{"formula": "RuIrNi2Si8", "sg": "P4/mmm", "xc": "mBEEF", "theoretical electronic band gap [eV]": 0.0}